Calculations on CsGaGe28P4 in F-43m with HSE06 yield a calculated E_g^dir of 1.08 eV, a ρ_calc of 4.54 g/cm3 and an energy above the lowest-energy combination of other phases of 93 meV per atom.

Calculations on LiAsSeS in Cc with HSE06 yield a calculated E_g^dir of 1.80 eV.

With HSE06+D3, we obtain for LaCu₂AlTe₄ in I4̄2m a calculated E_g^dir of 0.33 eV and a ρ_calc of 6.46 g/cm3.

Calculations on MgGa2SnP4 in I-4 with HSE06 yield a calculated E_g^dir of 1.78 eV and a calculated E_g^SOC of 1.75 eV.